When the cubic BaO3Zr (210) surface (ZrO2-terminated, with BaO beneath, from the bulk band edges) is calculated with HSE06, the VBM depth below vacuum is 6.03 eV.
When the orthorhombic CaN2OW (010) surface (space group Pmc21) (O-terminated, with Ca beneath, from the bulk band edges) is calculated with HSE06, the VBM depth below vacuum is 5.57 eV.
We ran HSE06 on the (201) surface of Mg2CoH5 (space group P4/nmm) (ending in 2 H (out of CoH4) over half a plane of Mg, CoH2 (out of CoH4) and Mg2H2, from the bulk band edges) and found that its VBM depth below vacuum is 3.94 eV.
We ran HSE06 on the tetragonal AgAlTe4Zn2 (101) surface (space group I-42m) (terminated by half a plane of Ag, with Te beneath, from the bulk band edges) and found that its VBM depth below vacuum is 5.57 eV.
When the monoclinic O7PdS2 (100) surface (space group P21/c) (Pd-terminated, with half a plane of O and O beneath, from the bulk band edges) is calculated with r2SCAN, the VBM depth below vacuum is 7.89 eV.
When the AlO3Sc perovskite (121) surface (O-terminated, with 2 O, O and O beneath, from the bulk band edges) is calculated with r2SCAN, the VBM depth below vacuum is 7.62 eV.
We ran r2SCAN+U on the orthorhombic Ba4FeO8Ta (111) surface (space group Cmmm) (O-terminated, with 2 Ba beneath, from the bulk band edges) and found that its VBM depth below vacuum is 3.61 eV.
When the tetragonal Na4O5U (100) surface (space group I4/m) (Na-terminated, with O and Na beneath, from the bulk band edges) is calculated with HSE06, the VBM depth below vacuum is 5.23 eV.
We ran r2SCAN on the hexagonal Ca6GaN5 (10-12) surface (space group P63/mcm) (Ca-terminated, with N, Ca and CaN beneath, from the bulk band edges) and found that its VBM depth below vacuum is 2.90 eV.
We ran HSE06 on the orthorhombic GaSe8Ti2V2 (011) surface (space group Imm2) (Ti-terminated, with 3 Se beneath, from the bulk band edges) and found that its VBM depth below vacuum is 5.06 eV.
We ran HSE06 on the monoclinic Cl6Hg3S2Zr (100) surface (space group P21/c) (Cl-terminated, with Cl and Zr beneath, from the bulk band edges) and found that its VBM depth below vacuum is 8.89 eV.
When the orthorhombic BeO6P2 (110) surface (space group C2221) (O-terminated, with O, P, O and BePO beneath, from the bulk band edges) is calculated with HSE06, the VBM depth below vacuum is 11.71 eV.
When the triclinic C10H14CdN4O4 (021) surface (space group P-1) (N-terminated, with H beneath, from the bulk band edges) is calculated with r2SCAN+rVV10, the VBM depth below vacuum is 6.64 eV.
When the orthorhombic BaCu2Se4Sn (010) surface (space group Ama2) (Se-terminated, with 2 Ba beneath, from the bulk band edges) is calculated with r2SCAN+rVV10, the VBM depth below vacuum is 3.56 eV.
When the (10-10) surface of MgZnSnF6 (space group P312) (ending in Zn over 2 F, from the bulk band edges) is calculated with HSE06, the VBM depth below vacuum is 7.05 eV.
We ran HSE06 on the tetragonal H7Mg2Sm (101) surface (space group P41212) (terminated by half a plane of H, with MgH2 (out of Mg2H3), Mg2H2 (out of Mg2H3) and Mg beneath, from the bulk band edges) (remark: 4f levels left out) and found that its VBM depth below vacuum is 5.19 eV.
When the double perovskite CaMoO6Sr2 (10-1) surface (O-terminated, with O and O beneath, from the bulk band edges) is calculated with r2SCAN, the VBM depth below vacuum is 6.30 eV.
When the double perovskite La2LiO6Os (010) surface (O-terminated, with O beneath, from the bulk band edges) is calculated with r2SCAN, the VBM depth below vacuum is 4.98 eV.
When the (010) surface of SiNF (space group Pmn21) (ending in F over Si, from the bulk band edges) is calculated with r2SCAN+rVV10, the VBM depth below vacuum is 8.49 eV.
We ran r2SCAN on the tetragonal Pd2S4U (001) surface (space group I41/a) (terminated by half a plane of Pd, with 2 S beneath, from the bulk band edges) and found that its VBM depth below vacuum is 6.11 eV.
When the (110) surface of CuZn2InSe4 (space group I-42m) (ending in CuInSe2 over Se, from the bulk band edges) is calculated with r2SCAN, the VBM depth below vacuum is 5.19 eV.
When the monoclinic Gd11O24Y5 (110) surface (space group C2) (GdO2-terminated, with O, 2 Y, O, GdO2 and GdO3 beneath, from the bulk band edges) is calculated with r2SCAN, the VBM depth below vacuum is 5.08 eV.
When the tetragonal Mg4MnSeTe4 (110) surface (space group I-4) (terminated by half a plane of Te, with Mn beneath, from the bulk band edges) is calculated with HSE06, the VBM depth below vacuum is 6.31 eV.
When the triclinic B2FeMnO6 (11-1) surface (space group P-1) (terminated by 2 O, with MnFeB2O2 beneath, from the bulk band edges) is calculated with r2SCAN+U, the VBM depth below vacuum is 6.79 eV.
When the (100) surface of AgBi2F12 (space group P-1) (ending in F over 2 F, from the bulk band edges) is calculated with r2SCAN+rVV10, the VBM depth below vacuum is 9.75 eV.
When the orthorhombic MgO4PtZn (001) surface (space group Imma) (Pt2O4-terminated, with Zn beneath, from the bulk band edges) is calculated with HSE06, the VBM depth below vacuum is 6.76 eV.
We ran HSE06 on the orthorhombic inverse perovskite Ca3OSi (001) surface (space group Pnma) (terminated by 2 Ca, with Ca beneath, from the bulk band edges) (remark: The ionisation energy lies outside the usual range, so it may be wrong) and found that its VBM depth below vacuum is 1.80 eV.
When the (011) surface of K2CuNbS4 (space group Fddd) (ending in K over S, from the bulk band edges) is calculated with r2SCAN+rVV10, the VBM depth below vacuum is 4.34 eV.
When the monoclinic NaO2Y (24-1) surface (space group C2/c) (NaO2Y-terminated, with NaO2Y beneath, from the bulk band edges) is calculated with HSE06, the VBM depth below vacuum is 5.56 eV.
We ran HSE06 on the triclinic BGd3O3S3 (011) surface (space group P-1) (S-terminated, with O beneath, from the bulk band edges) and found that its VBM depth below vacuum is 6.09 eV.
We ran HSE06 on the brownmillerite-type Ca2FeGaO5 (010) surface (terminated by half a plane of O, with Fe beneath, from the bulk band edges) and found that its VBM depth below vacuum is 6.18 eV.
When the orthorhombic Cu2S2Se2SnZn (010) surface (space group Fmm2) (ZnSnS2-terminated, with Se beneath, from the bulk band edges) is calculated with HSE06, the VBM depth below vacuum is 5.50 eV.